r2SCAN run on Si in Fd3̄m, in biaxial tension in (110), equal strains in the plane, free along its normal finished: frequency of the softest non-translational phonon mode in a small supercell under 14% biaxial strain (negative values denote imaginary modes) = 3.99 THz
r2SCAN run on WSi₂ in I4/mmm, C11b structure, in compression along [100], other stresses relaxed finished: minimum phonon frequency over q-points commensurate with a small supercell at a compressive strain of 8% (excluding acoustic modes at Γ, imaginary given as negative) = 3.20 THz, minimum phonon frequency over q-points commensurate with a small supercell at a compressive strain of 10% (excluding acoustic modes at Γ, imaginary given as negative) = 0.79 THz
r2SCAN run on LiNbO₃ in R3c, LiNbO3-type structure, in uniaxial strain normal to (10-10), lateral lattice held finished: minimum phonon frequency over q-points commensurate with a small supercell at a tensile strain of 7.5% (excluding acoustic modes at Γ, imaginary given as negative) = 2.82 THz
r2SCAN run on Ru in P6₃/mmc, under a constant hydrostatic pressure of 4 GPa, in tension along [2-1-10], other stresses relaxed, stress and strain counted from the hydrostatic state finished: minimum phonon frequency over q-points commensurate with a small supercell at a tensile strain of 10% (excluding acoustic modes at Γ, imaginary given as negative) = 1.64 THz
r2SCAN run on MoSi₂ in I4/mmm, C11b structure, under a constant hydrostatic tension of 2 GPa, in tension along [001], other stresses relaxed, stress and strain counted from the hydrostatic state (remark: past the first instability in r2SCAN) finished: minimum phonon frequency over q-points commensurate with a small supercell at a tensile strain of 10% (excluding acoustic modes at Γ, imaginary given as negative) = -0.83 THz, minimum phonon frequency over q-points commensurate with a small supercell at a tensile strain of 15% (excluding acoustic modes at Γ, imaginary given as negative) = -4.04 THz
r2SCAN run on Cu in Fm3̄m, in compression along [110], other stresses relaxed (remark: past the first instability in r2SCAN) finished: minimum phonon frequency over q-points commensurate with a small supercell at a compressive strain of 8% (excluding acoustic modes at Γ, imaginary given as negative) = 2.29 THz, minimum phonon frequency over q-points commensurate with a small supercell at a compressive strain of 12% (excluding acoustic modes at Γ, imaginary given as negative) = -1.19 THz, minimum phonon frequency over q-points commensurate with a small supercell at a compressive strain of 20% (excluding acoustic modes at Γ, imaginary given as negative) = -5.23 THz, minimum phonon frequency over q-points commensurate with a small supercell at a compressive strain of 30% (excluding acoustic modes at Γ, imaginary given as negative) = -11.04 THz
r2SCAN run on MgO in Fm3̄m, in shear on (001) along [110], other stresses relaxed finished: lowest phonon frequency at 21% shear strain (small-supercell wavevectors, translational modes excluded, negative if imaginary) = 4.64 THz
r2SCAN run on CoSi₂ in Fm3̄m, fluorite-type structure, in uniaxial strain normal to (100), lateral lattice held (remark: run without spin, though a magnetic state lies lower at the highest stress) finished: minimum phonon frequency over q-points commensurate with a small supercell at a tensile strain of 24% (excluding acoustic modes at Γ, imaginary given as negative) = 1.35 THz
r2SCAN run on HfN in Fm3̄m, in tension along [100], other stresses relaxed (remark: past the first instability in r2SCAN) finished: minimum phonon frequency over q-points commensurate with a small supercell at a tensile strain of 8.8% (excluding acoustic modes at Γ, imaginary given as negative) = -1.12 THz
r2SCAN run on TiSi₂ in Fddd, C54 structure, axes b < a < c, in tension along [100], other stresses relaxed finished: minimum phonon frequency over q-points commensurate with a small supercell at a tensile strain of 10% (excluding acoustic modes at Γ, imaginary given as negative) = 2.98 THz
r2SCAN run on CaF₂ in Fm3̄m, fluorite-type structure, in shear on (111) along [11-2], other stresses relaxed (remark: past the first instability in r2SCAN) finished: lowest phonon frequency at 17.5% shear strain (small-supercell wavevectors, translational modes excluded, negative if imaginary) = -1.34 THz, lowest phonon frequency at 21% shear strain (small-supercell wavevectors, translational modes excluded, negative if imaginary) = -2.68 THz, lowest phonon frequency at 24.5% shear strain (small-supercell wavevectors, translational modes excluded, negative if imaginary) = -3.48 THz
r2SCAN run on Mo in Im3̄m, in shear on (112) along [11-1], other stresses relaxed (remark: past the first instability in r2SCAN) finished: lowest phonon frequency at 28% shear strain (small-supercell wavevectors, translational modes excluded, negative if imaginary) = -0.75 THz, lowest phonon frequency at 31.5% shear strain (small-supercell wavevectors, translational modes excluded, negative if imaginary) = -1.67 THz
r2SCAN run on NiSi in Pnma, MnP-type structure, axes b < a < c, in compression along [010], other stresses relaxed finished: minimum phonon frequency over q-points commensurate with a small supercell at a compressive strain of 4% (excluding acoustic modes at Γ, imaginary given as negative) = 3.77 THz
r2SCAN run on C in Fd-3m, under a constant hydrostatic tension of 2 GPa, in tension along [111], other stresses relaxed, stress and strain counted from the hydrostatic state finished: minimum phonon frequency over q-points commensurate with a small supercell at a tensile strain of 12.5% (excluding acoustic modes at Γ, imaginary given as negative) = 13.31 THz
r2SCAN run on Rh in Fm3̄m, in compression along [111], other stresses relaxed (remark: run without spin, though a magnetic state lies lower at the highest stress) finished: minimum phonon frequency over q-points commensurate with a small supercell at a compressive strain of 8% (excluding acoustic modes at Γ, imaginary given as negative) = 2.65 THz, minimum phonon frequency over q-points commensurate with a small supercell at a compressive strain of 10% (excluding acoustic modes at Γ, imaginary given as negative) = 1.45 THz
r2SCAN run on Si₃N₄ in P6₃/m, β-Si3N4-type structure, in shear on (01-10) along [2-1-10], other stresses relaxed finished: lowest phonon frequency at 19.2% shear strain (small-supercell wavevectors, translational modes excluded, negative if imaginary) = 4.17 THz
r2SCAN run on W in Im3̄m, in biaxial tension in (111), equal strains in the plane, free along its normal (remark: past the first instability in r2SCAN) finished: frequency of the softest non-translational phonon mode in a small supercell under 12% biaxial strain (negative values denote imaginary modes) = -0.58 THz, frequency of the softest non-translational phonon mode in a small supercell under 14% biaxial strain (negative values denote imaginary modes) = -2.14 THz, frequency of the softest non-translational phonon mode in a small supercell under 16% biaxial strain (negative values denote imaginary modes) = -2.75 THz
r2SCAN run on TiN in Fm3̄m, in hydrostatic tension (remark: run without spin, though a magnetic state lies lower at the highest stress) finished: frequency of the softest non-translational phonon mode in a small supercell under 4% mean linear strain (negative values denote imaginary modes) = 1.73 THz
r2SCAN run on SiC in P6₃mc, 4H polytype, in shear on (0001) along [2-1-10], other stresses relaxed finished: lowest phonon frequency at 28% shear strain (small-supercell wavevectors, translational modes excluded, negative if imaginary) = 3.60 THz
r2SCAN run on Al in Fm3̄m, in shear on (110) along [001], other stresses relaxed (remark: past the first instability in r2SCAN) finished: lowest phonon frequency at 21% shear strain (small-supercell wavevectors, translational modes excluded, negative if imaginary) = -1.37 THz, lowest phonon frequency at 24.5% shear strain (small-supercell wavevectors, translational modes excluded, negative if imaginary) = -2.99 THz, lowest phonon frequency at 28% shear strain (small-supercell wavevectors, translational modes excluded, negative if imaginary) = -3.88 THz
r2SCAN run on Al2O3 in R-3c, corundum-type structure, in tension along [2-1-10], other stresses relaxed finished: minimum phonon frequency over q-points commensurate with a small supercell at a tensile strain of 10% (excluding acoustic modes at Γ, imaginary given as negative) = 4.92 THz, minimum phonon frequency over q-points commensurate with a small supercell at a tensile strain of 12.5% (excluding acoustic modes at Γ, imaginary given as negative) = 2.27 THz
r2SCAN run on Ta in Im3̄m, under a constant hydrostatic pressure of 8 GPa, in shear on (112) along [-1-11], other stresses relaxed, stress and strain counted from the hydrostatic state finished: lowest phonon frequency at 10.5% shear strain (small-supercell wavevectors, translational modes excluded, negative if imaginary) = 1.37 THz, lowest phonon frequency at 14% shear strain (small-supercell wavevectors, translational modes excluded, negative if imaginary) = 0.89 THz
r2SCAN run on AlN in P6₃mc, wurtzite structure, in tension along [10-11], other stresses relaxed finished: minimum phonon frequency over q-points commensurate with a small supercell at a tensile strain of 17.5% (excluding acoustic modes at Γ, imaginary given as negative) = 3.35 THz
r2SCAN run on GaAs in F4̄3m, in tension along [211], other stresses relaxed finished: minimum phonon frequency over q-points commensurate with a small supercell at a tensile strain of 15% (excluding acoustic modes at Γ, imaginary given as negative) = 2.01 THz